| Compound | Symmetry | Case | Method | Remark | E_f [eV] |
|---|---|---|---|---|---|
| SrLaRh2N2 | P-4m2 | neutral N vacancy, 24-atom cell, from the pure elements | r2SCAN-L | doubtful: it includes the strain energy of another functional's geometry | 2.93 |
| MnCr2GeSe6 | R3 | neutral Cr vacancy (site 2 of 2), 30-atom cell, from the pure elements | HSE06 | doubtful: it includes the strain energy of another functional's geometry | 3.06 |